{"formula": "ordered BeGeP1.5Sb0.5", "sg": "C2, no. 5", "xc": "DFT-r2SCAN", "calculated smallest direct gap [eV]": 1.072}
{"formula": "LiLaTi2O6", "sg": "R3, no. 146", "xc": "DFT-HSE06", "calculated smallest direct gap [eV]": 4.397, "hole effective mass mh* harmonically averaged over directions [m_0]": 2.698}
{"formula": "magnesium acetylide", "sg": "P4_2/mnm, no. 136", "case": "-0.8% equibiaxial strain in (001)", "xc": "DFT (LDA)", "calculated smallest direct gap [eV]": 2.612}
{"formula": "Ag5F4I", "sg": "I4/m, no. 87", "xc": "MS-PBEl", "calculated smallest direct gap [eV]": 0.894}
{"formula": "TiNiPb", "sg": "F-43m, no. 216", "case": "cell parameters taken from TiPtPb", "xc": "DFT-HSE06", "calculated smallest direct gap [eV]": 1.304, "max. atomic spin moment ms [μB]": 0.000}
{"formula": "In2Ga3Al3As8", "sg": "P3m1", "case": "P3m1 order with 40% unlike pairs", "xc": "MGGAC", "calculated smallest direct gap [eV]": 1.428}
{"formula": "Sn2PtS3Se3", "sg": "P3m1, no. 156", "case": "at 4.5 GPa", "xc": "CAM-B3LYP", "calculated smallest direct gap [eV]": 4.270}
{"formula": "TiRuAl2", "sg": "F-43m", "xc": "QSGW", "calculated smallest direct gap [eV]": 0.840}
{"formula": "lead tellurite", "sg": "P2_1/c, no. 14", "xc": "DD-r2SCANH", "calculated smallest direct gap [eV]": 4.566}
{"formula": "C4O2S4", "sg": "P2_1/c, no. 14", "xc": "DFT (LDA)", "calculated smallest direct gap [eV]": 2.456}
{"formula": "cubic K2TeBr6", "sg": "Fm-3m", "case": "-1% uniaxial strain along [001]", "xc": "GW (G0W0 from r2SCAN)", "calculated smallest direct gap [eV]": 3.762}
{"formula": "Mg3SnSeTe3", "sg": "R3m", "xc": "DFT-HSE06", "calculated smallest direct gap [eV]": 1.538}
{"formula": "Ca4Mg2As2BiSb", "sg": "Cm, no. 8", "case": "+1% strain along the [001] axis, no transverse cell relaxation", "xc": "PBE0", "calculated smallest direct gap [eV]": 2.236}
{"formula": "Ca2WSeO8", "sg": "P2/c", "case": "+0.75% uniaxial strain along [100]", "xc": "DFT-HSE06", "calculated smallest direct gap [eV]": 5.845, "energy relative to the unstrained structure [meV/atom]": 0.148, "uniaxial stress σ (positive in tension) [GPa]": 0.733}
{"formula": "ordered CuAl0.5Ga0.5O2", "sg": "P-6m2, no. 187", "xc": "r2SCAN+D3(BJ)-ATM", "calculated smallest direct gap [eV]": 2.554}
{"formula": "Cu2ZnSiSe4", "sg": "Pmn21", "case": "-1% biaxial strain in the (010) plane", "xc": "DFT (LDA)", "calculated smallest direct gap [eV]": 0.585, "experimental value": "unstrained Cu2ZnSiSe4 (wurtz-stannite, Pmn21): smallest direct gap = 2.35 eV (300 K)"}